DFT (r2SCAN) predicts that C5A3 (Ca5Al6O14) (remark: without LO-TO splitting) has a highest-frequency Γ mode without LO–TO splitting of 916 cm⁻¹.